First-principles data

At the r2SCAN+rVV10 level, Pd₃Hg₅Te (palladium mercury telluride) (space group I4̄m2, No. 119) shows a mean atomic volume of 22.1 A^3/atom. According to r2SCAN+DMFT at 600 K with a fixed double counting, Nb₁₂CrGa₅C₆ (niobium chromium gallium carbide) (space group Amm2, No. 38) has a magnetic-ion character at the poorer band edge in DMFT, set to 0 if gapless or if a wide band determines the gap of 0.00 %. According to r2SCAN+U, ilmenite-type NiMnO₃ has a formation energy from the elements of -1.66 eV atom⁻¹. At the r²SCAN level, HfTa₄C₄As (space group P6₃/mmc, No. 194) shows a bulk modulus B of 274 GPa. At the r2SCAN+U level, Sr₂ZnCoO₄ (strontium zinc cobalt oxide) (space group P2₁/c, No. 14) shows a largest local moment of 2.42 μB, a saturation magnetic polarisation Js of 0.00 T and an energy advantage of parallel spin alignment over the best alternative arrangement of -48 meV per magnetic atom. According to r2SCAN+rVV10, Ca₃LaAs₃ (calcium lanthanum arsenide) (space group R3c, No. 161) has a mean atomic volume of 26.1 A^3/atom. At the r2SCAN+rVV10 level, YSnVS5 (space group P21/m) shows a largest local moment of 1.61 μB, a saturation magnetic polarisation Js of 0.00 T and an energy advantage of parallel spin alignment over the best alternative arrangement of -61 meV per magnetic atom. According to GGA-PBEsol, Ti4Mn6GeSi (space group P-3m1) has a calculated density of 6.87 g/cc, an energy above the lowest-energy combination of other phases of 17 meV/atom and a total density of states (TDOS) at EF of 0.96 per eV per atom.